harmonic transition-state theory on r2SCAN+rVV10//rev-vdW-DF2 gives the reaction dmpd* + O* → CH3C(CH)CHC(CH2)CH3* + OH* on Ru(0001) (dmpd: 2,4-dimethylpentadienyl) (remark: the same calculation in rev-vdW-DF2 missed its lab check on barriers) a log10 of the forward rate constant in s⁻¹ (200 °C, per site at unit coverages) of -1.9, a log10 of the forward rate constant in s⁻¹ (300 °C, per site at unit coverages) of 0.8, a log10 of the forward rate constant in s⁻¹ (400 °C, per site at unit coverages) of 2.6 and a log10 of the backward rate constant in s⁻¹ (300 °C, per site at unit coverages) of 3.7.